Q: What does r2SCAN meta-GGA give for Ta impurity in Ru-Ti compound RuTi [Pm-3m] (rich limits set by the pure elements or spontaneous vacancies, ignoring other compounds) (remark: this method missed its lab check)?
A: The equilibrium activation energy of diffusion by Ti vacancies, from its most stable site (Ru-rich) is 5.40 eV and the equilibrium activation energy of diffusion by Ti vacancies, from its most stable site (Ti-rich) is 7.25 eV.